{"formula": "vacancy on a fourfold site next to Nb and Mg in HfO₂ at a relative chemical potential Δμ(O) of −4 eV", "xc": "VASP (HSE06 single points, Freysoldt)", "trap depth of the first electron [eV]": 2.27, "E_rel (first electron) [eV]": 1.14, "effective electron correlation energy U [eV]": 0.526}